Simulation summary

Calculations on Rh on B's site in zinc-blende BP in F-43m (with the pure elements as reservoirs) with HSE06 (remark: not converged with the cell's size; a hybrid suits this metal reservoir poorly; not checked against measurements) yield an E_form (EF at midgap) of 2.68 eV, an equilibrium charge state for a mid-gap Fermi level of 0.00 e, an energy of formation for net charge +2 with the electron chemical potential at the VBM of 1.64 eV, an energy of formation for net charge +1 with the electron chemical potential at the VBM of 1.87 eV, an energy of formation for net charge 0 with the electron chemical potential at the VBM of 2.68 eV and an energy of formation for net charge -1 with the electron chemical potential at the VBM of 4.46 eV. Calculations on Ta on Si's site in Si2CN4 in Aea2 (with the pure elements as reservoirs) with HSE06 (remark: a hybrid suits this metal reservoir poorly; not checked against measurements) yield an E_form (EF at midgap) of 2.07 eV, an equilibrium charge state for a mid-gap Fermi level of 1 e, an energy of formation for net charge +1 with the electron chemical potential at the VBM of -0.82 eV, an energy of formation for net charge 0 with the electron chemical potential at the VBM of 2.40 eV, an energy of formation for net charge -1 with the electron chemical potential at the VBM of 6.64 eV and an energy of formation for net charge -2 with the electron chemical potential at the VBM of 11.06 eV. Calculations on a copper dopant on a zirconium site (Cu_Zr) in HZO (HfZrO₄) in Cmmm, no. 65 (μi = μi(pure element) for every species) with HSE06 (remark: a hybrid suits this metal reservoir poorly; not checked against measurements) yield an E_form (EF at midgap) of 9.06 eV, an equilibrium charge state for a mid-gap Fermi level of -2 e, an energy of formation for net charge +3 with the electron chemical potential at the VBM of 10.83 eV, an energy of formation for net charge +2 with the electron chemical potential at the VBM of 11.01 eV, an energy of formation for net charge 0 with the electron chemical potential at the VBM of 12.32 eV and an energy of formation for net charge -1 with the electron chemical potential at the VBM of 12.99 eV. Calculations on Pd on Cd's site in wurtzite CdS in P63mc (with the pure elements as reservoirs) with rev-vdW-DF2 with HSE06 band edges (remark: not checked against measurements) yield an E_form (EF at midgap) of 2.43 eV and an equilibrium charge state for a mid-gap Fermi level of 0.00 e. With HSE06, we obtain for a tantalum dopant on a bismuth site (Ta_Bi) in BiSbTe₃ in P2/m, no. 10 (ordered compound, μi set to the pure elements) (remark: an unsure finite-size correction; a hybrid suits this metal reservoir poorly; not checked against measurements) an E_form (EF at midgap) of 0.24 eV, an energy of formation for net charge +2 with the electron chemical potential at the VBM of -0.39 eV and an energy of formation for net charge +1 with the electron chemical potential at the VBM of 0.04 eV. Calculations on an iridium dopant on a gallium site (Ir_Ga) in AlGaSb₂ in P4̄m2, no. 115 (ordered compound, μi set to the pure elements) with rev-vdW-DF2 with HSE06 band edges (remark: a lower state may be missing; not checked against measurements) yield an E_form (EF at midgap) of 2.10 eV and an equilibrium charge state for a mid-gap Fermi level of 0.00 e. With r2SCAN with HSE06 band edges, we obtain for Zr on Al's site in InAlP2 in P-4m2 (with the pure elements as reservoirs) (remark: not checked against measurements) an E_form (EF at midgap) of 0.44 eV and an equilibrium charge state for a mid-gap Fermi level of 1 e. Calculations on a vanadium dopant on an yttrium site in Al₃YN₄ in Cm, no. 8 (ordered compound, μi set to the pure elements) with HSE06 (remark: a hybrid suits this metal reservoir poorly; not checked against measurements) yield an E_form (EF at midgap) of -0.77 eV, an equilibrium charge state for a mid-gap Fermi level of 1 e, an energy of formation for net charge +2 with the electron chemical potential at the VBM of -3.95 eV, an energy of formation for net charge +1 with the electron chemical potential at the VBM of -2.64 eV and an energy of formation for net charge 0 with the electron chemical potential at the VBM of -0.21 eV.